Computed values

Mg5NiO6 (C2/m), (10-1) surface, ending in Mg5NiO6 over Mg5NiO6
functional: r2SCAN+U
Ni magnetic moment (topmost sites, within atomic spheres): 1.68 Bohr magnetons